First-principles data

low-density amorphous InGaZnO4 (4.75 g/cm³), Ga atom (bonded to 4 O; 3.39 Å from the defect) at interstitial H (charge +1; as a hydroxyl; nearest metals Zn at 2.4 Å, Ga at 2.5 Å, Ga at 2.6 Å, In at 2.8 Å and In at 3.0 Å)
functional: LAK on r²SCAN geometries
remark: such values missed their lab check; a learned potential made the glass; includes a lasting rearrangement of the glass
quadrupole coupling C_Q of ⁷¹Ga: 13.7 MHz

a-InGaZnO (In:Ga:Zn = 1:3:2), Ga atom (bonded to 4 O; 3.06 Å from the defect) at interstitial H (charge -1; as H on metal; nearest metals Ga at 1.5 Å, Zn at 2.6 Å, Ga at 3.0 Å, Ga at 3.0 Å and Ga at 3.1 Å)
functional: r2SCAN meta-GGA
remark: such values missed their lab check; a learned potential made the glass; usually not the lowest form at this charge
quadrupole coupling C_Q of ⁷¹Ga: 18.3 MHz
field-gradient asymmetry η: 0.73

a-InGaZnO (In:Ga:Zn = 2:2:1), Ga atom (bonded to 5 O; 2.95 Å from the defect) at interstitial H (charge +1; as a hydroxyl; nearest metals Ga at 2.4 Å, In at 2.5 Å, Ga at 2.5 Å, Zn at 2.6 Å and Ga at 2.9 Å)
functional: r2SCAN meta-GGA
remark: such values missed their lab check; a learned potential made the glass
quadrupole coupling C_Q of ⁷¹Ga: 16.7 MHz
field-gradient asymmetry η: 0.82

amorphous Ga2O3, Ga atom (bonded to 5 O at 1.85 to 2.25 Å), defect-free, melt-quenched sample 4
functional: r²SCAN with semicore states
remark: such values missed their lab check; a learned potential made the glass
quadrupole coupling C_Q of ⁷¹Ga: -18.9 MHz

a-InGaZnO (In:Ga:Zn = 1:1:2), Ga atom (bonded to 4 O; 2.46 Å from the defect) at an O vacancy holding two H (charge +2; as one H on metal and a hydroxyl; the missing O was bonded to 3 In and 1 Zn; nearest metals Zn at 1.9 Å, In at 2.0 Å, In at 2.3 Å, In at 2.9 Å and Zn at 3.7 Å)
functional: r2SCAN meta-GGA
remark: such values missed their lab check; a learned potential made the glass; the sign means little, as η is near 1
quadrupole coupling C_Q of ⁷¹Ga: -15.0 MHz
field-gradient asymmetry η: 0.93

a-InGaZnO (In:Ga:Zn = 1:3:6), Ga atom (bonded to 4 O; to 5 O without the defect; 2.24 Å from the defect) at an O vacancy holding one H (charge -1; as H on metal; the missing O was bonded to 2 Ga and 2 Zn; nearest metals Ga at 1.8 Å, Ga at 2.2 Å, Zn at 2.4 Å, Zn at 2.6 Å and Zn at 2.9 Å)
functional: r2SCAN meta-GGA
remark: such values missed their lab check; a learned potential made the glass; metals trap two of the electrons, and in HSE06 such forms are almost never as stable as charge +1
quadrupole coupling C_Q of ⁷¹Ga: 11.7 MHz
field-gradient asymmetry η: 0.73

amorphous In-Ga oxide (In:Ga = 1:5), Ga atom (with a share of the trapped electrons; neighbours O at 1.88, 1.92 and 2.02 Å; nearest metal Ga at 2.48 Å; 2.39 Å from the defect) at interstitial H (charge -1; as a hydroxyl; nearest metals Ga at 2.4 Å, Ga at 2.4 Å, In at 2.5 Å, In at 2.6 Å and Ga at 3.0 Å)
functional: r2SCAN meta-GGA
remark: such values missed their lab check; a learned potential made the glass; metals trap two of the electrons, and in HSE06 such forms are almost never as stable as charge +1
quadrupole coupling C_Q of ⁷¹Ga: -23.5 MHz
field-gradient asymmetry η: 0.89

amorphous Ga-Zn oxide (Ga:Zn = 5:1), Ga atom (bonded to 5 O at 1.84 to 2.30 Å), defect-free, quenched sample 2
functional: r2SCAN meta-GGA
remark: such values missed their lab check; a learned potential made the glass; the sign means little, as η is near 1
quadrupole coupling C_Q of ⁷¹Ga: -19.3 MHz
field-gradient asymmetry η: 0.92

a-InGaZnO (In:Ga:Zn = 1:2:1), Ga atom (bonded to 4 O; 3.25 Å from the defect) at an O vacancy (charge 0; the missing O was bonded to 3 Ga; nearest metals Ga at 1.6 Å, Ga at 1.6 Å, Ga at 2.4 Å, Ga at 3.2 Å and Zn at 3.4 Å)
functional: LAK on r²SCAN geometries
remark: such values missed their lab check; a learned potential made the glass
quadrupole coupling C_Q of ⁷¹Ga: -19.1 MHz